First-principles data

r2SCAN gives an O atom (bonded to 1 In and 2 Zn; 3.03 Å from the defect) at interstitial H (charge -1; as a hydroxyl; nearest metals Ga at 2.3 Å, Zn at 2.5 Å, Ga at 2.7 Å, Ga at 2.8 Å and Zn at 3.0 Å) in amorphous InGaZnO4 of low density (4.75 g/cm³) (remark: such values missed their lab check; a learned potential made the glass; it may ionize in a larger cell; metals trap two of the electrons, and in HSE06 such forms are almost never as stable as charge +1; includes a lasting rearrangement of the glass) a ¹⁷O NMR quadrupolar coupling parameter C_Q of 4.23 MHz and a quadrupolar asymmetry parameter ηQ of 0.07.
HSE06 ΔSCF on r2SCAN+rVV10 geometries gives a C atom (bonded to 3 H and Al; one of 2 alike) of intact adsorbed AlHMe2 on α-cristobalite SiO2(101) with 4.9 single silanols per nm² (coverage 0.61 per nm²) (remark: its lab check passed, but had no case like this) a C 1s core-level binding energy (CLBE, from the surface's pre-adsorption vacuum level, aligned to one measured peak) of 288.65 eV.
r2SCAN ΔSCF on r2SCAN+rVV10 geometries gives a surface Hf atom (bonded to 6 O, and to Cl of the adsorbate; 1.3 Å below the adsorbate-free surface's top heavy atom) beside reacted Si(nPr)Cl3 (split into C3H7Cl2Si (on O) and Cl (on Hf)) on amorphous HfO2 surface at a coverage of 6.7 OH per nm² (coverage 0.84 per nm²) (remark: its lab check passed, but had no case like this; one small patch, and a learned potential made the glass; other products may be lower; less sure for a transition metal in a compound) a hafnium 4f7/2 core-electron binding energy shift (ΔCEBE) from the same level in the substrate of 0.93 eV, an initial-state Hf 4f7/2 chemical shift referenced to the substrate signal of 0.76 eV and a final-state (screening) contribution to the Hf 4f7/2 binding energy shift from the substrate line of 0.17 eV.